First-principles data

Calculations on BaSrTi₂O₆ (space group Cm) with r2SCAN+D3(BJ) yield an E_form of -3.48 eV/atom.